Computed values

C2/c MgGeO3(110) on Pm-3m TlCl(110) by r²SCAN+rVV10 with HSE06 band edges → valence-band edge of the film above that of the substrate -1.54 eV, conduction-band edge of the film above that of the substrate 0.776 eV
MoSe2 (0001) [P6_3/mmc] on top of Bi2Al4O9 (100) [Pbam] by r²SCAN+rVV10 with HSE06 band edges → valence-band edge of the film above that of the substrate 0.385 eV, conduction-band edge of the film above that of the substrate -2.07 eV